{"formula": "Na6OTe2", "sg": "P-3m1, #164", "xc": "PBEsol", "C33 [GPa]": 41.71, "C44 [GPa]": 17.82, "VRH Poisson's ratio": 0.244, "longitudinal sound velocity v_l (polycrystalline) [km/s]": 3.830, "isotropic aggregate V_S [km/s]": 2.228, "θ_D from elastic constants [K]": 258.4}
{"formula": "Na3VH6", "sg": "R-3", "xc": "revTPSS", "remark": "doubtful: it includes the strain energy of another functional's geometry", "heat of formation [eV per atom]": -0.11}
{"formula": "Mg4S2SeTe", "sg": "Cm, #8", "xc": "r2SCAN", "calculated E_g [eV]": 1.61}
{"formula": "ZrPt2Se4Te2", "sg": "P3m1, #156", "xc": "r2SCAN+rVV10+SOC", "heat of formation [eV per atom]": -0.70}